r²SCAN+rVV10 gives an orthorhombic (Pca2_1) Hf0.5Zr0.5O2(001) ferroelectric capacitor with W(110) electrodes at zero bias (8 cation planes thick, ordered alloy, at +1% biaxial strain, bcc W strained to fit the film, abrupt single-domain model, polarization counted from cubic fluorite, at the interface that the polarization points away from) (remark: not checked against measurements) a distance between the film's outermost cation plane and the first electrode plane of 2.78 Å, a first-layer buckling of the electrode of 0.22 Å, a Bader charge per unit area of the electrode half nearer the interface of 3.26 e/nm², an average Bader charge of the film's outermost O atoms of -1.25 e and a maximum vertical offset Δz of the film's O from its outermost cations (positive toward the electrode) of 1.49 Å.